Cs3NbAl2C3 (P-62m) by PET-OMat-S (machine-learned potential) => V/N 23 Å3/atom
tetragonal TaCo2Al (P4/mmm, #123) by MACE-MPA-0 (machine-learned potential) (remark: doubtful: it relaxed to a cell whose proportions differ from the given one's by over 8%) => V/N 13 Å3/atom
cubic ordered Sr0.5Ca0.5 (Pm-3m, #221) by GGA-PBEsol => V/N 45 Å3/atom
TaNbW2S8 (Pmm2), +3% biaxial strain in the (010) plane by GFN1-xTB (tight binding) => V/N 17 Å3/atom
trigonal Ag2PdAl (P3m1, #156), at p = 2.5 GPa by GGA-PBEsol => V/N 15 Å3/atom
SnSi4 (R3m) by r2SCAN+SOC => V/N 23 Å3/atom
trigonal ordered CdS0.5Se0.5 (P3m1, #156), -0.75% uniaxial deformation along [0001] by GGA-PBE => V/N 28 Å3/atom
cubic AgO2 (Fd-3m, #227) by MACE-MPA-0 (machine-learned potential) => V/N 16 Å3/atom